bare Ta(110), Cl atom (bonded to 4 Ta of the surface) of reacted TaCl5 (split into Cl3Ta (on Ta) and 2 × Cl (on Ta)), coverage 0.81 per nm²
functional: r²SCAN+rVV10
remark: other products may be lower
distance from Cl to the nearest surface Ta atom: 2.54 Å
largest Cl(adsorbate)–Ta(surface) bond distance: 2.97 Å
vertical offset Δz from the highest non-H atom of the pre-adsorption surface: 1.9 Å

cassiterite (stannic oxide), Al_Sn, M_tot = 1 μ_B at q = 0, M_tot = 0 μ_B at q = -1
functional: DFT (r2SCAN)
remark: such energies were too low in their lab check
photon energy of vertical emission on electron capture at charge 0, if radiative: 1.19 eV
vertical photoionization energy for hole emission from charge state 0: 0.59 eV

tantalum monocarbide (space group Fm-3m, no. 225), free-standing (100) nanofilm (thickness 0.45 nm), 2-layer slab at 300 K, current in the [011] direction
functional: DFT (r2SCAN)
remark: not checked against measurements
width-normalised ballistic conductance for a chemical potential shift of -0.2 eV: 5.78 G₀/nm
width-normalised ballistic conductance for a chemical potential shift of -0.1 eV: 5.85 G₀/nm
width-normalised ballistic conductance for a chemical potential shift of +0.1 eV: 6.44 G₀/nm
width-normalised ballistic conductance for a chemical potential shift of +0.2 eV: 6.59 G₀/nm

NbF5* dissociation to NbF4* + F* on the (10-12) face of Si-terminated NbSi2 carrying 3.3 N(CH3)2 per nm², cell cross-section 1.53 nm^2
functional: harmonic transition-state theory on RPBE//rev-vdW-DF2
remark: the surface itself rearranges; the search may have missed a lower arrangement of the layer; may be too fast, as any rise to the separated fragments isn't counted
base-10 logarithm of the reaction probability per incident gas molecule at 300 °C, if not blocked by the layer: -13.1

gaseous PBr2, name: phosphorus dibromide
functional: binary-encounter-Bethe (BEB) theory on G0W0 levels//ωB97X-D3(BJ)
remark: not checked against measurements
energy of the electron-impact ionisation cross-section maximum: 59 eV

free-standing monolayer h-BN with a Stone-Wales defect and one adsorbed Sc atom, relaxed adsorption geometry, approach from above
functional: r²SCAN+rVV10
net Bader charge of Sc: 1.83 e
Hirshfeld spin moment of Sc: 0.18 Bohr magnetons
total magnetic moment: 1 Bohr magnetons
minimum Sc–N separation: 1.98 Å
minimum Sc–B separation: 2.45 Å

gaseous MoF5(NiPr2), name: (diisopropylamido)pentafluoromolybdenum
functional: binary-encounter-Bethe (BEB) theory on Hartree-Fock orbitals with an ωB97M-V threshold
remark: not checked against measurements
peak total electron-impact ionisation cross-section: 23.4 Å²
energy of the electron-impact ionisation cross-section maximum: 96 eV

monoclinic hafnia, (W_Hf–Mg_Hf) defect complex, charge -1, spin 1/2, about C1 symmetry, nucleus: Hf with 7 O at 2.04 to 2.23 Å, 3.42 Å from the atom with the most spin
functional: r²SCAN on HSE06 geometries
remark: hardly checked against measurements for such a metal; the isotropic part lacks core polarization
¹⁷⁷Hf isotropic hyperfine parameter a_iso: 22.7 MHz
¹⁷⁷Hf anisotropic hyperfine parameter b (A∥ = a + 2b): 0.75 MHz

In-Ga-O in the amorphous phase (In:Ga at. ratio 3:1), O atom (bonded to 3 In; to 4 In without the defect; 2.44 Å from the defect) at an O vacancy (charge 0; the missing O was bonded to 3 In; nearest metals In at 1.6 Å, In at 1.8 Å, In at 2.3 Å, Ga at 3.6 Å and In at 3.8 Å)
functional: DFT (r2SCAN)
remark: not checked against measurements; a learned potential made the glass; with the core hole its sign may differ
initial-state O 1s core-level binding energy shift relative to the O average in the defect-free film: -0.14 eV
initial-state contribution to the O 1s binding energy shift, referenced to the same atom with no defect present: 0.20 eV

CuCl2(001), reaction Cu* + 2 Cl* + 2 iPrOH(g) → Cu vacancy + Cu(OiPr)2(g) + 2 HCl(g) at a top Cu atom (originally bonded to 4 Cl), 1.67 nm² cell
functional: r²SCAN+rVV10
remark: this method missed its lab check on which materials etch; a lower magnetic state may exist
overall reaction energy per removed atom: 4.81 eV

alpha-aluminum oxide, (Zr_Al–Hf_Al) defect complex, charge -1, spin 1/2, about C1 symmetry, nucleus: Al with 6 O at 1.82 to 1.99 Å, 3.23 Å from the atom with the most spin
functional: r²SCAN on HSE06 geometries
remark: the isotropic part lacks core polarization
isotropic hyperfine parameter a for ²⁷Al: 18.9 MHz
b(²⁷Al) = (A∥ − A_iso)/2: 0.39 MHz

subsurface interstitial S under the Si-terminated TaSi2(10-12) surface, 1.0 S atoms/nm², most stable site 2.15 to 4.3 Å deep
functional: rev-vdW-DF2
remark: a host atom moved far off its site; metastable, as a structure with a displaced host atom lies over 1 eV lower
frequency ν of the softest of the three localized S modes with the host held fixed: 189 1/cm
second lowest of the three S normal-mode frequencies in a rigid host: 327 1/cm
frozen-host frequency of the hardest of the three vibrational modes of the sulfur atom: 498 1/cm

amorphous In-Ga-Zn-O (In:Ga:Zn = 2:1:2), O atom (bonded to 3 In and 1 Ga; 3.29 Å from the defect) at interstitial H (charge +1; as a hydroxyl; nearest metals Zn at 2.5 Å, Ga at 2.5 Å, Zn at 2.5 Å, In at 2.7 Å and In at 2.7 Å)
functional: LAK on r²SCAN geometries
remark: such values missed their lab check; a learned potential made the glass; includes a lasting rearrangement of the glass
C_Q (e²qQ/h) of ¹⁷O: 1.94 MHz

molybdenum interstitial in amorphous SrTiO3, charge state 0, ground-state site in each structural model, averaged over models
functional: DFT (r2SCAN)
remark: this method missed its lab check; a learned potential made the glass
minimum interatomic distance to Mo: 1.94 Å

a single Mn adatom on monolayer MoTe2
functional: r²SCAN+rVV10
dTS(ad–Te), shortest, lowest-barrier hop: 2.85 Å
adatom z coordinate at the saddle point of the easiest hop, with the clean surface's topmost atom at z = 0: 2.22 Å
QTAIM (Bader) charge at the saddle point of the lowest-barrier hop: 0.49 e
magnitude of the adatom's Hirshfeld magnetic moment (spin only) at the easiest hop's transition state: 5.32 Bohr magnetons

copper (space group Fm-3m, no. 225), ordered alloy with Ir substituting for 1 of 16 Cu atoms, Cu15Ir (neutral, Im-3m), loaded in tension along [110] with the transverse and shear stresses relaxed
functional: RPBE
true tensile stress at 10% strain: 4.25 GPa